O3 on the GaAs(100) 2×2 reconstruction, As-dimer terminated, one H per dimer, molecular adsorption, coverage 0.78 nm⁻²
functional: ωB97M-V//r2SCAN+rVV10
remark: not checked against measurements; at best metastable, as a reacted form is lower in r2SCAN+rVV10; a bond of the surface opens
adsorption energy, negative when adsorption is favourable: -2.70 eV

molybdenum (Mo) [No. 229], W_Mo + O_i defect complex, supercell of 108 sites, d_pair = 1.94 Å, no host neighbors in common, CN(O–Mo) = 4
functional: RPBE on rescaled r2SCAN geometries
remark: not checked against measurements
E_b (positive if bound): -0.172 eV

aluminum arsenide (AlAs) [No. 216], tensile axis [100], superimposed isotropic tension held at 2 GPa, remaining stresses relaxed, with the hydrostatically expanded crystal as the stress and strain reference
functional: HSE06 on r2SCAN geometries
remark: not checked against measurements; a rough estimate, from a coarse k-mesh
ideal tensile strength estimated at the r2SCAN peak strain: 24.1 GPa

CuAu-I ordered InGaAs2 [P-4m2], Pd on Ga's site, net spin 0 μB at charge +1 and 1 μB at charge 0
functional: HISS + one-dimensional multiphonon theory with HSE06 coupling
remark: such values missed their lab check badly, and real capture can be far faster
σ_p (direct multiphonon, 300 K, q = 0): 1.2e-14 cm²

wurtzite gallium(III) nitride, nearest-neighbor B_Ga–N_i pair, defect charge 0, Cs point symmetry
functional: RPBE at r2SCAN's lattice
N–N bond length at the defect: 1.366 Å
length of the shortest B–N bond at the defect center: 1.501 Å

amorphous Si3N4 with 4.3 NH2 and 4.3 NH per nm², etch step (*N)SiF3 + HF(g) + HF(g) → *NH + HF(g) + SiF4(g) (HF breaking the last Si-N back bond, with a second HF as the proton's relay; once the site has reacted with 2 HF), four-coordinate silicon site, initial bond distances 1.58, 1.58 and 1.58 Å to fluorine and 1.67 Å to nitrogen, 1.16 nm² cell
functional: r2SCAN+rVV10
remark: a proton is already shared or passed in the adsorbed state; one patch of a glass that a learned potential made; one site of one small amorphous model; the surface is metastable, as it has a lower form
zero-point correction to the co-adsorption energy of both molecules before reaction: 0.16 eV

hydroxylated m-ZrO2(-111) at a bridging OH coverage of 4.5 nm⁻², surface O atom (bonded to 3 Zr, and to Hf of the adsorbate; 0.8 Å below the adsorbate-free surface's top heavy atom) beside intact adsorbed HfCp(NMe2)3, 0.75 nm⁻² coverage
functional: r2SCAN on r2SCAN+rVV10 geometries
remark: partly dissociated, with a bond stretched by over 18%; at best metastable, as a reacted form is lower; a bond of the surface opens
initial-state Bader charge of O (no core hole): -1.36 e
final-state Bader charge of O, including the core-hole charge: -0.84 e

amorphous 3:1:2 indium-gallium-zinc oxide, O atom (bonded to 1 In, 1 Ga and 1 Zn; to 2 In, 1 Ga and 1 Zn without the defect; 3.42 Å from the defect) at an O vacancy with one H 2.1 Å away (charge -1; as H on metal; the missing O was bonded to 3 In; the metals nearest to the vacant site are In at 1.8 Å, In at 2.1 Å, In at 2.5 Å, In at 3.7 Å and In at 3.7 Å)
functional: r2SCAN
remark: not checked against measurements; a learned potential made the glass; the structure isn't a minimum in HSE06; it may ionize in a larger cell; metals trap two of the electrons, and in HSE06 such forms are almost never as stable as charge +1; without the cell's charged background, about 0.2 eV higher per unit of positive charge; with the core hole its sign may differ
O 1s binding energy shift in the initial-state approximation, relative to the O mean in the pristine film: 0.13 eV
initial-state O 1s core-level shift (CLS) from the same atom's binding energy in the pristine structure: -0.39 eV

diamond:N (Fd-3m host, 3.12% N occupancy of the C sites, 5.5×10²¹ dopants per cm³), ordered doping, neutral 3m-symmetry centers, lattice parameters constrained to undoped r2SCAN values, excluding spin-orbit coupling
functional: LAK on r2SCAN geometries
remark: not checked against measurements
dopant-induced shift of the lowest split conduction-band-edge level in the minority spin channel: -0.530 eV
spectral weight, lowest split CBM level (minority spin): 61 %
doping-induced shift of the second-lowest level of the split conduction band edge (minority spin): 0.318 eV
spectral weight of the 2nd-lowest sublevel of the split CB edge for minority spin: 27 %

SiCO glass without hydrogen (carbon content 9 at.%, represented by Si42C10O64), reaction Si-C + CH3OH → Si-OCH3 + H-C of one molecule with one Si-C bond, single site chosen for low TS energy, bond length: 1.94 Å, attacked Si coordination: 3 O + 1 C, leaving C coordination: 4 Si, angles to the bond at that C: 106°, 110°, 114°
functional: r2SCAN+rVV10
remark: the glass is a bond-switching model
zero-point contribution to the precursor-state energy (referenced to the gas-phase molecule and pristine glass): 0.07 eV
ΔZPE‡ relative to the separated gas molecule and glass host: 0.07 eV
ΔE_ZPE for the reaction (starting from the free gas and the empty glass): 0.09 eV

reduced-density amorphous InGaZnO4 (ρ = 5.24 g cm⁻³), O atom (of those within 4 Å) whose 1s level changes most at an O vacancy (charge 0)
functional: LAK with a full core hole on r2SCAN geometries
remark: such values missed their lab check; a learned potential made the glass; some sites aren't minima in HSE06; some sites include a lasting rearrangement of the glass
mean of 33 site-resolved O K-edge NEXAFS onsets (threshold of 0.25 Mb, spectra broadened by 1 eV and calibrated to the experimental peak of ZnO): 531.69 eV
33-site minimum of the O K-shell photoabsorption threshold E_th (0.25 Mb crossing, 1 eV smearing, calibrated to the experimental ZnO peak position): 530.40 eV
highest O K-edge XAS onset energy among 33 sites (at a cross section of 0.25 Mb, broadened by 1 eV, aligned to the experimental ZnO peak): 532.35 eV
O K-edge NEXAFS onset scatter (1σ, N = 33 sites): 0.51 eV
mean O K-edge leading-edge position at 0.25 Mb for the 4 sites with 1 Ga and 2 Zn in the first coordination shell (1 eV broadening, calibrated to the experimental ZnO peak position): 531.88 eV
mean O K-edge leading-edge position at 0.25 Mb for the 3 sites with 1 Ga and 3 Zn in the first coordination shell (1 eV broadening, calibrated to the experimental ZnO peak position): 532.17 eV

tantalum mononitride (TaN) [No. 189], scandium diffusion via vacancies, substitutional on the Ta site, paired with V_Ta
functional: r2SCAN
remark: not checked against measurements; activation energies built on it missed their lab check
barrier to migration parallel to the (001) plane: 3.85 eV
E_m (3D), upper bound: 4.06 eV
highest transition-state energy among the impurity hops, referenced to the ground-state impurity–vacancy complex: 2.53 eV

ordered Hf0.5Zr0.5O2 [No. 7], nearest-neighbor C_O–C_O pair, polar orthorhombic phase, Hf and Zr in alternate (001) planes, charge -1, spin 1/2, on the O site with 2 Hf and 2 Zr at a mean 2.19 Å and the O site with 2 Hf and 2 Zr at a mean 2.19 Å, about C1 symmetry, nucleus: Hf with 6 O at 2.04 to 2.42 Å and 1 C at 2.56 Å, 2.56 Å from the atom with the most spin
functional: r2SCAN on HSE06 geometries
remark: this charge is never the stable one
integrated spin magnetization in the atom's Voronoi volume: 0.055 electrons

amorphous Ga-Zn-O with Ga:Zn = 1:2, O atom (bonded to 1 Ga and 3 Zn; 3.13 Å from the defect) at interstitial H (charge -1; as H on metal; nearest metals Zn at 1.6 Å, Zn at 1.7 Å, Zn at 2.9 Å, Zn at 3.1 Å and Ga at 3.2 Å)
functional: r2SCAN
remark: not checked against measurements; a learned potential made the glass; usually not the lowest form at this charge; without the cell's charged background, about 0.2 eV higher per unit of positive charge; with the core hole its sign may differ
O 1s binding energy shift in the initial-state approximation, relative to the O mean in the pristine film: 0.45 eV
initial-state O 1s core-level shift (CLS) from the same atom's binding energy in the pristine structure: 0.14 eV

α-quartz germanium oxide [No. 152], point defect Pd_i
functional: r2SCAN with HSE06 band edges
remark: a lower state may be missing; a charge may not be stable
lower limit of the stable charge states: -2 e

amorphous In-Zn-O with In:Zn = 2:1, In atom (bonded to 6 O; 3.80 Å from the defect) (the higher in coupling of 2 such) at an O vacancy holding one H (charge +1; as H on metal; the missing O was bonded to 3 In; nearest metals In at 2.0 Å, In at 2.3 Å, In at 3.4 Å, In at 3.6 Å and In at 3.8 Å)
functional: r2SCAN
remark: such values missed their lab check, which had only other elements; a learned potential made the glass
¹¹⁵In NMR quadrupolar coupling parameter C_Q: -118 MHz
quadrupole asymmetry parameter η: 0.43

amorphous 2:3:1 indium-gallium-zinc oxide, In atom (bonded to 5 O; to 6 O without the defect; 2.86 Å from the defect) at an O vacancy with one H 2.9 Å away (charge -1; as H on metal; the missing O was bonded to 2 In and 2 Ga; the metals nearest to the vacant site are Zn at 0.9 Å, In at 2.2 Å, In at 2.4 Å, Ga at 2.6 Å and Zn at 3.4 Å)
functional: LAK on r2SCAN geometries
remark: such values missed their lab check, which had only other elements; a learned potential made the glass; metals trap two of the electrons, and in HSE06 such forms are almost never as stable as charge +1
¹¹⁵In NMR quadrupolar coupling parameter C_Q: -155 MHz

HfO2 in the polar orthorhombic phase (space group Pca2_1, No. 29) with uncompensated V_O on 1.56% of O sites, (001) film, 0% biaxial strain, Hf32O63 supercell, uniform switching with polar and spacer layers exchanging roles
functional: LDA
remark: not checked against measurements
transition-state energy for polarization switching, relative to the initial polar state: 82.1 meV per formula unit
ΔE(reversed − initial), same dopant site occupancy: 7.2 meV per formula unit
P_sp (half the switching charge along c): 57.5 μC/cm²

amorphous In-Ga-Zn oxide (In:Ga:Zn = 1:3:6), O atom (bonded to 1 In and 2 Ga at 1.86 to 2.09 Å), defect-free, quenched sample 7
functional: r2SCAN
remark: such values missed their lab check; a learned potential made the glass
nuclear quadrupole coupling constant C_Q of ¹⁷O: 5.71 MHz
quadrupole asymmetry parameter η: 0.33

reaction Si2H6* + F* → SiH3SiH2* + HF* on Si-terminated IrSi(011) (axes b < a < c) precovered with 5.1 F per nm², supercell area of 1.57 nm²
functional: RPBE//rev-vdW-DF2
remark: the barrier may be too high, as the path starts above the reactants' lowest state; the saddle has no imaginary mode on a rigid slab; the clean surface's value is doubtful; DFT didn't follow the whole path
ΔΔE_TS (covered − clean, each vs. gas phase): 2.07 eV

cubic indium(III) phosphide [No. 216], nearest-neighbor B_In–H_i pair, charge 0, spin 1/2, about C3v symmetry, nucleus: In with 4 P at 2.55 to 2.56 Å, 6.29 Å from the atom with the most spin, mean of 3 alike
functional: HSE06
remark: this charge is never the stable one; the isotropic part lacks core polarization
principal ¹¹⁵In hyperfine coupling constant of smallest magnitude: 25.1 MHz
A(¹¹⁵In) principal value (second largest in magnitude): 25.4 MHz
largest-magnitude principal value of the ¹¹⁵In hyperfine tensor: 34.2 MHz

single Ge interstitial in amorphous SiO2 containing one OH group for every six Si atoms, q = +2 e, Fermi level in mid-gap, arithmetic mean over the global-minimum sites of the cells
functional: r2SCAN
remark: not checked against measurements; the glass is a bond-switching model
insertion energy relative to bulk Ge: 3.11 eV
solution energy relative to a free Ge atom: -0.77 eV

bare (111)-oriented platinum surface, Al atom (in C2H5Al; bonded to C, and to 3 Pt of the surface) of reacted AlEt3 (split into C2H5Al (on Pt) and 2 × C2H5 (on Pt)), 0.94 nm⁻² coverage
functional: PBEsol ΔSCF on r2SCAN+rVV10 geometries
remark: not checked against measurements; other products may be lower
core-level Al 2p3/2 binding-energy shift (relative to Al bonded to 3 C in gaseous AlEt3, after adding the adsorbate-free surface's work function): -0.70 eV

single H atom inserted into amorphous Ta4N, single-cell value, site of lowest energy, neighbors Ta (1.92 Å), Ta (1.99 Å), Ta (2.00 Å)
functional: r2SCAN
remark: a learned potential made the glass
H vibrational frequency (frozen host, lowest of three modes): 864 1/cm
second-highest of the three vibrational frequencies of H in the frozen host: 1180 1/cm
ω_max of the three H vibrational modes in the frozen-host approximation: 1286 1/cm

ordered In0.25Al0.75P [No. 215], point defect Pt_Al, chemically ordered alloy, elemental reservoirs (Δμ_i = 0 for all species)
functional: rev-vdW-DF2 with HSE06 band edges
remark: not checked against measurements
ΔH_f (E_F = E_VBM + E_g/2): 2.32 eV
defect charge state q (E_F at midgap): 0.00 e

Ta(CH3)3Cl2(ads) → Ta(CH3)2Cl2(ads) + CH3(ads) on TaSi2(10-12) (Si termination, Cl precoverage 7.9 nm⁻²), supercell area of 1.53 nm²
functional: optB88-vdW//rev-vdW-DF2
remark: the same calculation in rev-vdW-DF2 missed its lab check on clean surfaces' barriers; the surface itself rearranges; the layer rearranges into a lower form than its reference; counts from the reactant's rearranged layer; the top may be too high, as its layer is in a higher form than the reactant's; may include a further rebuilding of the surface; DFT didn't follow the whole path
forward barrier E_a,fwd, referenced to the adsorbed reactant: 0.90 eV

Si2Cl6* → 2 SiCl3* reaction on the silicon-terminated (111) surface of the C54 polymorph of TiSi2 carrying 3.7 CH3CH(CH3)O nm⁻², supercell area of 1.36 nm²
functional: optB88-vdW//rev-vdW-DF2
remark: the same calculation in rev-vdW-DF2 missed its lab check on clean surfaces' barriers; the barrier may be too high, as the path starts above the reactants' lowest state; the surface itself rearranges; the layer rearranges into a higher form than its reference, and a lower one may exist; only an estimate, as no saddle converged; the clean surface's value is doubtful
ΔΔE_TS (covered − clean, each vs. gas phase): 0.79 eV

bare wurtzite ZnO(10-10) surface, surface Zn atom (bonded to 3 O, and to N of the adsorbate; level with the adsorbate-free surface's top heavy atom; one of 2 alike) beside the adsorbed product of the step ZrCp(NMe2)3 → Zr(C5H5)(NMe2)2* + NMe2*, 0.75 nm⁻² coverage
functional: r2SCAN on r2SCAN+rVV10 geometries
remark: the product may have lower forms
initial-state Bader charge of Zn (no core hole): 1.22 e
final-state Bader charge of Zn, including the core-hole charge: 1.78 e

bare, unpassivated (001) surface of the monoclinic polymorph of HfO2, F atom (bonded to S; one of 5 alike) of intact adsorbed SF6, 0.95 nm⁻² coverage
functional: HSE06 ΔSCF on r2SCAN+rVV10 geometries
remark: its lab check passed, but had no case like this; the surface is metastable, as it has a lower form; less sure, as electrons probably drifted into a level that the hole pulls down
binding energy E_b of the fluorine 1s level with respect to the vacuum level of the surface without adsorbates (calibrated to one measured line): 694.64 eV

an O dangling bond (backed by one Si) near the interface of amorphous SiO2 on monolayer MoS2, 1.1 Å into the amorphous SiO2 from interface 2, total charge 0, reaction: O-H + H′2 → O-H′ + HH′
functional: r2SCAN+rVV10
remark: one path at one site in one model; the same calculation in HSE06 missed its lab check
initial-state energy E_IS referenced to the isolated neutral passivated dangling bond and H2(g): -0.11 eV
transition-state energy relative to the isolated neutral passivated site and gas-phase H2: 2.84 eV
energy of the final state with respect to the neutral passivated site alone and a free H2 molecule: -0.11 eV

a single Ti adatom on Zr(0001)
functional: transition-state theory on r2SCAN+rVV10 with PBEsol's prefactor
remark: this method missed its lab check on barriers; the slab's magnetism may be an artefact; only a scale, as the barrier is under 3 kT
Γ_hop per path in the easiest direction at 25 °C: 2.6e+11 s⁻¹
Γ_hop per path in the easiest direction at 100 °C: 3.7e+11 s⁻¹
Γ_hop per path in the easiest direction at 250 °C: 5.6e+11 s⁻¹
Γ_hop per path in the easiest direction at 400 °C: 7e+11 s⁻¹

HfSiO4 [I41/amd], B on Si's site next to a vacancy of O, charge +2, spin 1/2, about Cs symmetry, nucleus: Si with 4 O at 1.62 to 1.63 Å, 3.34 Å from the atom with the most spin, mean of 2 alike
functional: HSE06
remark: the isotropic part lacks core polarization
isotropic ²⁹Si hyperfine parameter A_iso: 2.40 MHz
anisotropic part b of the silicon-29 hyperfine interaction (where A∥ = a + 2b): -0.34 MHz